ZnIn<sub>2</sub>Se<sub>4</sub> (zinc indium selenide) [P-42m, no. 111] (-2% equibiaxial strain in (001)) was studied in LDA, where its E<sub>strained</sub> − E<sub>unstrained</sub> equals 3.630 meV atom⁻¹ and its mean biaxial stress (tension positive) equals -1.182 GPa.

In<sub>2</sub>Y<sub>2</sub>Se<sub>5</sub>S [Cm, no. 8] (-4.5% uniaxial deformation along [001]) was studied in rVV10, where its E<sub>strained</sub> − E<sub>unstrained</sub> equals 9.191 meV atom⁻¹ and its axial stress under uniaxial loading (tensile positive) equals -2.119 GPa.